Calculated properties

1. β-trisilicon tetranitride, substitutional Se impurity at the N site (Se_N), N position 2c on the triad axis, defect charge +1, n_defect = 1 × 10²⁰ cm⁻³, carrier–phonon scattering omitted, orientation-averaged: r2SCAN + T-matrix and Boltzmann transport (remark: this method missed its lab check on dopants that give free carriers; the defect's scattering is probably a little low; this method makes the pure crystal's conductivity far too high) lattice thermal conductivity κL at 200 K 119 W/m-K, lattice thermal conductivity κL at 400 K 68.4 W/m-K, lattice thermal conductivity κL at 600 K 48.9 W/m-K
2. zinc-blende carborundum, substitutional Ag impurity at the C site (Ag_C), q = +3, n_def = 1 × 10²⁰ cm⁻³, no scattering by free carriers: HSE06 (partly with r2SCAN force constants) + T-matrix and Boltzmann transport (remark: the same calculation in r2SCAN missed its lab check on dopants that give free carriers; the defect's scattering is probably a little low; from a small supercell, whose images affect the defect strongly) lattice thermal conductivity κL at 200 K 210 W/m-K, lattice thermal conductivity κL at 400 K 145 W/m-K, lattice thermal conductivity κL at 600 K 110 W/m-K
3. zinc-blende gallium monoarsenide (F-43m, #216), substitutional Mo impurity at the Ga site (Mo_Ga), q = -1, n_def = 1 × 10²⁰ cm⁻³, no scattering by free carriers: HSE06 (partly with r2SCAN force constants) + T-matrix and Boltzmann transport (remark: the same calculation in r2SCAN missed its lab check on dopants that give free carriers; the defect's scattering is probably a little low; the change in the bonds probably reaches beyond the atoms calculated; from a small supercell, whose images affect the defect strongly) lattice thermal conductivity κL at 200 K 57.3 W/m-K, lattice thermal conductivity κL at 400 K 28.6 W/m-K, lattice thermal conductivity κL at 600 K 18.7 W/m-K
4. alpha-aluminium oxide, substitutional Zr impurity at the Al site (Zr_Al), charge state +1, free-carrier scattering neglected, defect concentration 1 × 10²⁰ cm⁻³, directionally averaged: PBEsol (partly with r2SCAN force constants) + T-matrix and Boltzmann transport (remark: the same calculation in r2SCAN missed its lab check on dopants that give free carriers; the defect's scattering is probably a little low) lattice thermal conductivity κL at 200 K 43.1 W/m-K, lattice thermal conductivity κL at 400 K 20.0 W/m-K, lattice thermal conductivity κL at 600 K 13.7 W/m-K
5. wurtzite aluminium nitride, substitutional Ti impurity at the Al site (Ti_Al), charge state +1, free-carrier scattering neglected, defect concentration 1 × 10²⁰ cm⁻³, directionally averaged: r2SCAN + T-matrix and Boltzmann transport (remark: this method missed its lab check on dopants that give free carriers; the defect's scattering is probably a little low) lattice thermal conductivity κL at 200 K 378 W/m-K, lattice thermal conductivity κL at 400 K 164 W/m-K, lattice thermal conductivity κL at 600 K 107 W/m-K
6. wurtzite gallium mononitride (P6_3mc, #186), substitutional Sn impurity at the Ga site (Sn_Ga), charge state +1, free-carrier scattering neglected, defect concentration 1 × 10²⁰ cm⁻³, directionally averaged: r2SCAN + T-matrix and Boltzmann transport (remark: this method missed its lab check on dopants that give free carriers; the defect's scattering is probably a little low) lattice thermal conductivity κL at 200 K 240 W/m-K, lattice thermal conductivity κL at 400 K 122 W/m-K, lattice thermal conductivity κL at 600 K 83.8 W/m-K
7. GaInO4Zn (R3m), Zn-site B, ordered structure, charge state +1, phonon-carrier scattering neglected, defect concentration 1×10²⁰ cm⁻³, directionally averaged: r2SCAN + T-matrix and Boltzmann transport (remark: this method missed its lab check on dopants that give free carriers; the defect's scattering is probably a little low; the real, disordered material conducts heat much less well) lattice thermal conductivity κL at 200 K 31.6 W/m-K, lattice thermal conductivity κL at 400 K 14.5 W/m-K, lattice thermal conductivity κL at 600 K 9.61 W/m-K
8. cubic diamond (carbon), Mn interstitial (Mn_i), q = +1, n_def = 1 × 10²⁰ cm⁻³, no scattering by free carriers: PBEsol (partly with r2SCAN force constants) + T-matrix and Boltzmann transport (remark: the same calculation in r2SCAN missed its lab check on dopants that give free carriers; from a small supercell, whose images affect the defect strongly; rough, as a distortion around the defect is nearly unstable) lattice thermal conductivity κL at 200 K 490 W/m-K, lattice thermal conductivity κL at 400 K 302 W/m-K, lattice thermal conductivity κL at 600 K 283 W/m-K